Computed values

With DFT-HSE06, we obtain for In4Al2AsSb5 in #156 a calculated Eg (direct) of 0.296 eV.

Calculations on Ca4As2BrI in #166 with r²SCAN0+SOC yield a calculated Eg (direct) of 3.259 eV.

With HSEsol+SOC, we obtain for Mg2BeS3 in #9 a calculated Eg (direct) of 4.443 eV.

With DFT-HSE06, we obtain for LiVF6 in #12 (uniaxial strain ε = -2.4% along [001]) a calculated Eg (direct) of 4.944 eV.

Calculations on CsRbHOCl in #1 ((001) in-plane biaxial strain of +1.5%) with DFT-HSE06 yield a calculated Eg (direct) of 4.673 eV.

With DFT-HSE06, we obtain for Pb3Sn2SeTe4 in #166 ((11-20) in-plane biaxial strain of +0.8%) a calculated Eg (direct) of 0.698 eV, a strain energy of 1.142 meV atom⁻¹ and an average in-plane stress (tensile positive) of 0.693 GPa.

Calculations on Sc2HfO5 in C2/c (on the lattice of Lu2HfO5) with PBE0+SOC yield a calculated Eg (direct) of 6.516 eV.

Calculations on Y2AlInO6 in #14 with DFT-HSE06 yield a calculated Eg (direct) of 5.861 eV.

Calculations on Al2SeS in P2/m with evGW@r²SCAN yield a calculated Eg (direct) of 3.113 eV.

With DFT-r2SCAN, we obtain for Cd2SnO4 (cadmium orthostannate) in #55 ((100) in-plane biaxial strain of +2.4%, no out-of-plane cell relaxation) a calculated Eg (direct) of 0.974 eV.

With DFT-HSE06, we obtain for Cd2Zn3S3Te2 in R3m a calculated Eg (direct) of 0.618 eV and a directionally averaged hole effective mass (harmonic mean) of 0.341 m_0.

Calculations on Ba2InO3Br in #129 ((001) in-plane biaxial strain of -1%) with DFT-HSE06 yield a calculated Eg (direct) of 3.907 eV.

Calculations on CaAl2P2 in #166 with DFT-HSE06 yield a calculated Eg (direct) of 2.398 eV.

Calculations on AgTlTe in #62 with vdW-DF3-opt2 yield a calculated Eg (direct) of 0.627 eV.

Calculations on Li2InAlS2Se2 in #1 with DFT-r2SCAN yield a calculated Eg (direct) of 3.002 eV.

With DD-r²SCANH, we obtain for MgHgSeTe in #160 a calculated Eg (direct) of 1.282 eV.

With r²SCAN+rVV10, we obtain for LiTlZrF6 in #149 a calculated Eg (direct) of 5.933 eV.

With DFT-r2SCAN, we obtain for Sr3Al2As4 in #15 ((100) in-plane biaxial strain of -0.75%) a calculated Eg (direct) of 1.514 eV.

Calculations on InSb3STe5 in Pm with HISS yield a calculated Eg (direct) of 0.934 eV.

Calculations on LiCaP in #129 with DFT-HSE06 yield a calculated Eg (direct) of 1.904 eV.

With DFT-HSE06, we obtain for In3YSb2Se6 in #8 a calculated Eg (direct) of 1.413 eV.

Calculations on W4S3Se5 in #156 with HSE06+D3(BJ) yield a calculated Eg (direct) of 1.326 eV.

With DFT-r2SCAN, we obtain for MgSc2Se2Te2 in #1 (in the MgGa2Se2Te2 lattice) a calculated Eg (direct) of 1.990 eV.

In experiments on ZnSnP2 (chalcopyrite, I-42d) at ambient pressure, the band gap is 1.6 eV (direct, approximate value). Calculations on ZnSnP2 (zinc tin diphosphide) in #115 (at a pressure of 8 GPa) with mBJ+SOC yield a calculated Eg (direct) of 1.564 eV.